First-principles data

We ran r2SCAN+rVV10 shifted to the HSE06 gap on LaZn$_{3}$As$_{3}$ (space group P6$_{3}$/m, no. 176) and found that its refractive index at long wavelengths is 3.50, its electronic permittivity is 12.3, its refractive index at 589 nm is 4.11, its birefringence at long wavelengths is 0.109, its birefringence at 589 nm is 0.451 and its onset of direct absorption at 1 per μm is 1.25 eV. When Li$_{5}$AlS$_{4}$ (space group Pmmn, no. 59) is calculated with r2SCAN shifted to the HSE06 gap, the refractive index at long wavelengths is 1.95, the electronic permittivity is 3.79, the refractive index at 589 nm is 2.00, the birefringence at long wavelengths is 0.033, the birefringence at 589 nm is 0.038 and the Abbe number is 27.